Simulation summary

Calculations on Zr₃C₂O [C2/m] with r2SCAN yield a Zr 4d contribution to N(E_F) in states per eV per Zr atom of 0.42, a C 2p contribution to N(E_F) in states per eV per C atom of 0.087 and an O 2p contribution to N(E_F) in states per eV per O atom of 0.094. Calculations on SrYIr4 [F-43m] with r2SCAN yield a Sr 4d contribution to N(E_F) in states per eV per Sr atom of 0.14, an Y 4d contribution to N(E_F) in states per eV per Y atom of 0.22 and an Ir 5d contribution to N(E_F) in states per eV per Ir atom of 1.29. Calculations on La2Au4Al3Ge [P-4m2] with r2SCAN yield a La 5d contribution to N(E_F) in states per eV per La atom of 0.97, a La 4f contribution to N(E_F) in states per eV per La atom of 0.11, an Au 5d contribution to N(E_F) in states per eV per Au atom of 0.12, an Al 3p contribution to N(E_F) in states per eV per Al atom of 0.48, a Ge 4s contribution to N(E_F) in states per eV per Ge atom of 0.059 and a Ge 4p contribution to N(E_F) in states per eV per Ge atom of 0.29. With r2SCAN, we obtain for calcium magnesium zinc silicide (Ca₂MgZn₄Si₃) [P4̄m2] a Ca 3d contribution to N(E_F) in states per eV per Ca atom of 0.23, a Zn 3d contribution to N(E_F) in states per eV per Zn atom of 0.010 and a Si 3p contribution to N(E_F) in states per eV per Si atom of 0.26. With r2SCAN, we obtain for SnNb₄C₂Te [P6̄m2] a Nb 4d contribution to N(E_F) in states per eV per Nb atom of 0.80, a Sn 5s contribution to N(E_F) in states per eV per Sn atom of 0.028, a Sn 5p contribution to N(E_F) in states per eV per Sn atom of 0.23, a C 2p contribution to N(E_F) in states per eV per C atom of 0.084, a Te 5s contribution to N(E_F) in states per eV per Te atom of 0.017 and a Te 5p contribution to N(E_F) in states per eV per Te atom of 0.15. With r2SCAN, we obtain for Ni₂CaGeN [Cmcm] a Ca 3d contribution to N(E_F) in states per eV per Ca atom of 0.18, a Ni 3d contribution to N(E_F) in states per eV per Ni atom of 0.61, a Ge 4s contribution to N(E_F) in states per eV per Ge atom of 0.052, a Ge 4p contribution to N(E_F) in states per eV per Ge atom of 0.28 and a N 2p contribution to N(E_F) in states per eV per N atom of 0.50. With r2SCAN, we obtain for Th3Tl5 [Cmcm] a Th 6d contribution to N(E_F) in states per eV per Th atom of 0.64, a Th 5f contribution to N(E_F) in states per eV per Th atom of 0.26, a Tl 6s contribution to N(E_F) in states per eV per Tl atom of 0.028 and a Tl 6p contribution to N(E_F) in states per eV per Tl atom of 0.24. Calculations on Sc₂AuZn intermetallic [Pmmn] with r2SCAN yield a Sc 3d contribution to N(E_F) in states per eV per Sc atom of 0.39, an Au 5d contribution to N(E_F) in states per eV per Au atom of 0.041 and a Zn 3d contribution to N(E_F) in states per eV per Zn atom of 0.006.